Calculated properties

Task: estimate the PBE result for CaSiF6 (space group R-3).
Answer: magnetic moment 0.00 μB per atom

Task: estimate the r2SCAN result for Na2HPO4 (space group P21).
Answer: density 2.61 g/cm³, energy above competing phases -5 meV/atom and cohesive energy 4.58 eV/atom
In the lab, Na2HPO4 (nahpolite, P21/m) shows a density of 2.58 g/cm³.

Q: What does PBEsol+DMFT at 600 K with a fixed double counting give for WMnP (space group Pnma) (double counting: fixed, kelvin: 600)?
A: The magnetic ions' share of the states at the poorer edge of the gap by DMFT, taken as 0 if there is no gap or a wide band sets it is 0.0 % and the mean lasting moment of the Mn atoms by DMFT is 0.8 μB.

Task: estimate the PBEsol result for LuScCuGa (space group P4/nmm).
Answer: formation energy -0.44 eV per atom